Calculated properties

The reaction SiH3Cl(g) → SiH3* + Cl* (dissociative adsorption; SiH3 goes to the Ge atom and Cl to the Si atom) at the two atoms of one dimer (bare Si and bare Ge) on otherwise H-covered Si(001)-2×1 (2.36 nm² cell) was studied in rev-vdW-DF2//r2SCAN+rVV10 (remark: not checked against measurements), where its adsorption energy before reaction (negative if bound) equals -0.42 eV and its reaction energy (from the separated reactants to the product) equals -1.95 eV.
A Cu dopant on a Ga site in zinc-blende GaP was studied in r2SCAN with HSE06 band edges (remark: such peaks were too low in GaN; this method missed its lab check on levels), where its emission peak if radiative (electron capture at charge -1) equals 1.10 eV.
An O atom (neighbours Zn at 2.03 Å (which has 5 O), In at 2.13 Å (5 O), In at 2.17 Å (5 O), In at 2.19 Å (4 O); 2.76 Å from the defect) at an O vacancy (charge +1; the missing O was bonded to 3 In and 1 Ga; nearest metals In at 1.9 Å, In at 2.3 Å, In at 2.5 Å, Ga at 2.8 Å and In at 3.8 Å) in a-InGaZnO (In:Ga:Zn = 3:2:1) was studied in HSE06 on r2SCAN geometries (remark: a learned potential made the glass; it may ionize in a larger cell; this form is never the stable one in HSE06), where its net s spin on the atom (in its PAW sphere) equals 0.013 electrons and its net p spin on the atom (in its PAW sphere) equals 0.068 electrons.
Within scalar-relativistic r2SCAN, an isolated neutral Be–Pb atom pair (classical trajectories on the repulsive branch of the lowest potential curve found, Be impinging on stationary Pb, laboratory impact energy) (remark: not checked against measurements) is found to have a nuclear stopping cross section (at 104 eV) of 22.9 eV Å², a nuclear stopping cross section (at 313 eV) of 38.3 eV Å², a nuclear stopping cross section (at 1043 eV) of 58.2 eV Å² and a nuclear stopping cross section (at 3130 eV) of 76.0 eV Å².
Within ωB97M-V//ωB97X-D3(BJ), the gas-phase dissociation InH2(NMe2)⁺ → InH2⁺ + NMe2 (remark: not checked against measurements) is found to have a dissociation energy at 0 K of 1.99 eV.
the gas-phase dissociation CCl3Br⁺ (in loosely held pieces) → CCl2Br + Cl⁺ was studied in ωB97M-V//ωB97X-D3(BJ) (remark: not checked against measurements), where its dissociation energy at 0 K equals 5.95 eV.
Within r2SCAN-D4//ωB97X-D3(BJ), the reaction GaFCl(g) → GaCl(g) + F(g) (remark: not checked against measurements) is found to have a bond dissociation energy at 0 K of 3.27 eV.
Within HSE06 on r2SCAN geometries, the I2 stacking fault on (0001) in ZnO [P63mc] (under 2% tensile biaxial strain in the plane) is found to have a step in an electron's potential energy across the fault (going towards the cation face) of -0.312 eV.
Within HSE06 hybrid DFT, missing O atom near the interface of amorphous SiO₂ with amorphous InGaZnO₄, atomistic model 2 (a-SiO₂ side, 0.4 Å from interface 1, local coordination 2 In + 1 Si) (remark: one site in one model; a metastable level; includes a wider rearrangement of the stack; this method missed its lab check; includes rebonding) is found to have a mass-weighted displacement ΔQ between the charge states (+2/+1) of 7.8 amu^½ Å.
Within binary-encounter-Bethe (BEB) theory on Hartree-Fock orbitals with an ωB97M-V threshold, gaseous Ag(OH) (name: hydroxosilver) (remark: not checked against measurements; Hartree-Fock's electronic state may differ from DFT's) is found to have a peak total electron-impact ionization cross section of 7.42 Å² and an electron energy at the peak of the ionization cross section of 90 eV.
the reaction Mo(acac)2* + O* → Mo(acac)* + CH3C(O)2CHC(CH3)O* on Mo(321) (acac: acetylacetonate) was studied in harmonic transition-state theory on rev-vdW-DF2 (remark: this method missed its lab check on barriers; a much lower path may exist; only an estimate, as no saddle converged), where its log10 of the forward rate constant in s⁻¹ (200 °C, per site at unit coverages) equals -12.7, its log10 of the forward rate constant in s⁻¹ (300 °C, per site at unit coverages) equals -8.1, its log10 of the forward rate constant in s⁻¹ (400 °C, per site at unit coverages) equals -4.8 and its log10 of the backward rate constant in s⁻¹ (300 °C, per site at unit coverages) equals -3.0.
Within DFT (PBEsol), Bi_5 on clean distorted-cubic TaN(100) (most stable isomer lying flat on the surface) (remark: a soft, vacancy-free slab, unlike the real crystal) is found to have a shortest Bi-Bi distance within the cluster of 2.98 Å, a shortest distance to a surface Ta atom of 2.87 Å, a net Bader charge on the cluster of -0.88 e, a net Hirshfeld spin moment on the cluster of 0.0 μB and an adhesion energy against the free cluster frozen in this shape (positive if bound) of 8.11 eV.
a freestanding (101)-oriented ZrO₂ thin film 4 cation layers thick, cut from the ferroelectric orthorhombic Pca2_1 phase ([001] polar axis, 1×2 in-plane supercell, 1 extra O²⁻ on the positive surface and 1 missing from the negative surface per 74 Å²) was studied in HSE06 on r2SCAN+rVV10 geometries (remark: not checked against measurements; it may have no barrier to the lower form; only metastable; the k-mesh can miss a band edge), where its ionisation energy (polarization's positive face) equals 6.82 eV, its ionisation energy (polarization's negative face) equals 6.87 eV, its electron affinity (polarization's positive face) equals 2.39 eV, its electron affinity (polarization's negative face) equals 2.45 eV and its calculated band gap (counting any surface states) equals 4.4 eV.
The etch step HBr(g) → Br (on 1 Co and 1 Si) + H (on 1 Co and 1 Si) (HBr breaking its H-Br bond) on clean CoSi₂(111) surface terminated by a Si-Co-Si trilayer (surface unit cell of 1.10 nm²) was studied in r2SCAN+rVV10 (remark: not checked against measurements), where its activation barrier (from the adsorbed state) equals 0.09 eV, its transition-state energy (relative to the separated reactants) equals -0.15 eV and its reverse barrier equals 1.81 eV.
Within r2SCAN meta-GGA, Al at the Σ = 9 (221)[11̄0] symmetric tilt grain boundary in fcc Ir (substitutional at Ir site, 4.51 solute atoms/nm²) is found to have a shortest Al-Ir distance of 2.59 Å, a shortest Al-Al distance of 2.72 Å, a Bader charge of the Al solute of 2.26 e and an expansion normal to the boundary, relative to the clean one of -0.03 Å.
The reaction Cl* + SiMe3* → SiMe3Cl (ligand's removal by a reducing agent's fragment; following SiMe3Cl → SiMe3* + Cl*; the grafted Si is bonded to three Co of the surface) on bare Co(0001) (0.84 nm² cell) was studied in r2SCAN+rVV10, where its Bader charge of the reacting Si atom at the transition state equals 2.69 e and its Bader charge of the reacting Cl atom at the transition state equals -0.69 e.
Within HISS, an O vacancy near the Al₂O₃/As-terminated In₀.₅Ga₀.₅As(001) interface (1.8 Å into the amorphous Al2O3 from interface 1, the upper As-terminated (001) face of In0.5Ga0.5As against Al2O3, total charge +1, reaction: H in the O vacancy → the vacancy + H on a nearby anion) (remark: one path at one site in one model; an end point may not be fully relaxed; may include a change elsewhere in the stack; the path dips below its end; not checked against measurements) is found to have a reaction energy (final less initial state) of 0.78 eV.
Within ωB97X-D3(BJ), gaseous In(C5Me5)Me2 (name: dimethyl(pentamethylcyclopentadienyl)indium) is found to have a shortest In-C distance (center to ligand) of 2.134 Å, a longest In-C distance (center to ligand) of 3.178 Å, a C-In-C angle of 131 degrees, a smallest C-In-C5Me5 angle of 94 degrees and a largest C-In-C5Me5 angle of 134 degrees.
Within r2SCAN+rVV10, the polar Pca2₁ phase of ZrO₂ with 6.25 cat.% Ti (coherently strained (001) film, -2% biaxial, disorder represented by one Zr₃₀Ti₂O₆₄ quasirandom cell, single ferroelectric domain, 1-axis long, 3-axis parallel to the fluorite-referenced polarization) (remark: not checked against measurements) is found to have a piezoelectric constant e33 of -1.02 C/m², a piezoelectric constant e31 of -1.23 C/m², a piezoelectric constant e32 of -2.23 C/m², a piezoelectric constant e15 of -0.14 C/m² and a piezoelectric constant e24 of 0.90 C/m².
Within RPBE on r2SCAN+rVV10 geometries, one W atom on suspended graphene with a C mono-vacancy under 4% tensile biaxial strain (remark: not checked against measurements; leaving the opening costs more) is found to have a barrier to pass through the sheet from where it lands of 2.92 eV.
Within ωB97M-V//r2SCAN+rVV10, the reaction Hf* + 4 F* + 4 CH3OH(g) → Hf vacancy + Hf(OCH3)4(g) + 4 HF(g) at a top Hf atom (originally bonded to already come out onto the surface, 6.3 Å from its site, and has 6 F) on m-HfO₂(1̄11) fluorinated to 18.3 F per nm² (on a reconstructed surface, cell area 1.31 nm²) (remark: r2SCAN+rVV10 missed its lab check on which materials etch; the surface has many rebuilt forms, and lower ones may exist; the surface is metastable, as it has a lower form) is found to have an overall reaction energy per atom removed of 4.73 eV.
Within LAK ΔSCF on r2SCAN geometries, an O atom (neighbours Zn at 1.90 Å (which has 3 O), Ga at 1.93 Å (5 O), In at 2.16 Å (4 O); 2.15 Å from the defect) at an O vacancy (charge +2; the missing O was bonded to 1 In and 3 Zn; nearest metals In at 1.6 Å, Zn at 2.5 Å, Zn at 2.5 Å, Zn at 2.7 Å and Ga at 3.0 Å) in a-InGaZnO (In:Ga:Zn = 1:1:4) (remark: not checked against measurements; a learned potential made the glass; without the cell's charged background, about 0.2 eV higher per unit of positive charge) is found to have a core-level O 1s binding-energy shift (relative to its element's mean in the defect-free film) of 0.36 eV.
The reaction Al(Me2amd)* + F* + H(Me2amd)(g) → Al(Me2amd)2* + HF(g) (Me2amd = N,N'-dimethylacetamidinate) at a top Al atom (originally bonded to 4 F and 2 O) on amorphous AlOF (in a rebuilt form of the surface, 1.39 nm² cell) was studied in HSE06-D3(BJ)//r2SCAN+rVV10 (remark: not checked against measurements; a state may be metastable; one site of one small amorphous model), where its reaction energy of the ligand's uptake equals 1.38 eV.
Within r2SCAN with semicore states, an O atom (bonded to 1 In, 1 Ga and 2 Zn at 1.84 to 2.26 Å) in amorphous In-Ga-Zn oxide (In:Ga:Zn = 3:1:2) (defect-free, quenched sample 6) (remark: such values missed their lab check; a learned potential made the glass; the sign means little, as η is near 1) is found to have a quadrupole coupling C_Q of ¹⁷O of 3.97 MHz.